{"formula": "bare (100) face of TiN", "case": "C atom (bonded to 2 O and C, and to N of the surface) of intact adsorbed CF3COOH, coverage 0.86 per nm²", "xc": "PBEsol ΔSCF on r2SCAN+rVV10 geometries", "remark": "its lab check passed, but had no case like this; at best metastable, as a reacted form is lower", "C 1s binding energy (referenced to the Fermi level, calibrated to one measured line) [eV]": 289.20}
{"formula": "monoclinic HfO2", "sg": "P21/c", "case": "Au at an interstitial site, net spin 1 μB at charge 0 and 0 μB at charge -1", "xc": "HSE06", "remark": "one charge is never the lowest (negative U)", "mass-weighted atomic displacement between the relaxed 0 and -1 charge states [amu^½ Å]": 9.68, "largest single-atom relaxation between charge states 0 and -1 [angstrom]": 1.02}
{"formula": "single gas-phase pair of neutral K and Hg atoms", "case": "lowest electronic state found, relative to the separate atoms", "xc": "scalar-relativistic r2SCAN", "remark": "not checked against measurements", "pair potential V(r) at r = 1.3 Å [eV]": 51.71, "pair potential V(r) at r = 1.4 Å [eV]": 35.80, "pair potential V(r) at r = 1.5 Å [eV]": 25.12, "pair potential V(r) at r = 1.6 Å [eV]": 17.86, "pair potential V(r) at r = 1.8 Å [eV]": 9.385, "pair potential V(r) at r = 2 Å [eV]": 5.132}
{"formula": "polar orthorhombic (Pca21) Hf0.5Zr0.5O2 with Gd on 6.25% of the cation sites and compensating vacancies on 1.56% of the O sites", "case": "(111) film at +1% biaxial strain, one quasi-random Hf15Zr15Gd2O63 cell, uniform polarization reversal with oxygen crossing the cation planes, through Pbcm", "xc": "PBEsol", "remark": "not checked against measurements", "ferroelectric switching barrier [meV per formula unit]": 150.4, "energy of the polarization-reversed state with respect to the starting state, for a fixed dopant arrangement [meV per formula unit]": 0.5, "½ΔP on switching, c-axis component [μC/cm2]": 67.4}